Crystal	Symmetry	Case	Method	Remark	Result	lab value
ZnPbF6	R-3	+3% uniaxial strain along [1-100], other dimensions held	GW (G0W0 from r²SCAN)	-	calculated smallest direct gap 5.061 eV	-
ordered In0.75Al0.25As0.5Sb0.5	Pmm2	+2% uniaxial deformation along [010]	DFT-PBEsol	-	volume 30.1 Å³/atom	-
Rb4H2ClBr	P2/m	6 GPa	PET-OMAD-S (machine-learned potential)	-	volume 24.4 Å³/atom	-
AlB2-type manganese diboride	P6/mmm	-	DFT (LDA)	-	formation energy -0.30 eV/atom	formation enthalpy -94.14 kJ/mol (298 K)
Hg3STe2	P63mc	-	DFT-r2SCAN	-	density 7.620 g/cm³; mean distance to the nearest neighbour 2.707 Å; lattice constant a 4.497 Å; lattice constant c 22.13 Å; mean distance from the Hg site to its 4 nearest neighbours 2.762 Å	-
Hf2TlN	P63/mmc	-	DFT-r2SCAN	-	lowest optical phonon at the zone centre (negative if imaginary) 41.54 cm⁻¹	-
zinc-blende magnesium selenide	F-43m	+2.25% biaxial strain parallel to (111)	DFT-r2SCAN	-	volume 26.9 Å³/atom	-
Sc3Zn4Si2	P-62m	-	TM	-	density of states within about 0.2 eV of the Fermi level 0.358 states/eV per atom	-
Nb6WPt	I4/mmm	-	DFT-PBEsol	-	calculated band gap 0.00 eV	-
GdSnN	P4/nmm	at 2 GPa	mBEEF	-	density of states within about 0.2 eV of the Fermi level 0.433 states/eV per atom; spin polarisation near the Fermi level 18.80 %; largest spin moment on one atom 6.804 μB	-
TlAlPAs	P-4m2	-	DFT-PBEsol	-	lowest optical phonon at the zone centre (negative if imaginary) 35.08 cm⁻¹	-
Sr4BaZn	P4/mmm	-	DFT (LDA)	-	density of states within about 0.4 eV of the Fermi level 1.256 states/eV per atom	-
TiHfTaGe6	P2	at 4.5 GPa	DFT-HSE06	-	calculated band gap 0.00 eV	-
ordered Sr0.5Ca0.5O	Pnma	-	DFT (LDA)	-	calculated smallest direct gap 2.993 eV	-
Be3Hg5S6Se2	P3m1	-	DFT-r2SCAN	without LO-TO splitting	highest zone-center phonon frequency 637 cm-1	-
ordered Sc3Si0.5Ge0.5C	Fm-3m	+1.6% biaxial strain parallel to (001)	DFT-r2SCAN	-	density 3.677 g/cm³; mean distance to the nearest neighbour 2.410 Å; shortest distance from Si to its first shell of neighbours 3.148 Å; longest distance from Si to its first shell of neighbours 3.179 Å; strain normal to the (001) plane -0.436 %	-
HgBe4S5	I-4m2	-	DFT-HSE06	-	lowest optical phonon at the zone centre (negative if imaginary) 36.97 cm⁻¹	-
Y4OS3	Cmmm	-	DFT (LDA)	-	volume 18.3 Å³/atom	-
In3NAs2	P3m1	+1.5% uniaxial deformation along [0001]	v2-sregTM	-	density of states within about 0.2 eV of the Fermi level 0.132 states/eV per atom	-
KLi2Sb	R-3m	-	DFT-HSE06	-	formation energy -0.65 eV/atom	-
Co2RuAl3	P4/mmm	-	RPA@PBEsol	doubtful: it includes the strain energy of another functional's geometry	formation energy -0.55 eV/atom	-
L12 Ni3Ge	-	-1.5% biaxial strain parallel to (111)	DFT-PBEsol	-	mean Fermi velocity 1.476 10⁵ m/s; energy relative to the unstrained cell 6.875 meV/atom; mean in-plane stress, positive in tension -6.860 GPa	-
CaNi2LiZn2	P-3m1	-	RPA@r²SCAN	-	formation energy -0.12 eV/atom	-
ordered MgZn0.75Cd0.25In	P-43m	-	r²SCAN+D4	-	volume 22.1 Å³/atom	-